ScAl (Pm-3m), vacancy-assisted Ir migration, replacing aluminum, with an aluminum-site vacancy as its partner
functional: r²SCAN
net atomic charge of Ir from Bader analysis, lowest-energy state: -2.85 e
magnetic moment of Ir in the lowest-energy state: 0 Bohr magnetons
ground-state relaxation volume: -10.5 Å3
shortest Ir-Sc distance in the lowest-energy state: 2.81 angstrom
shortest Ir-Al distance in the lowest-energy state: 3.25 angstrom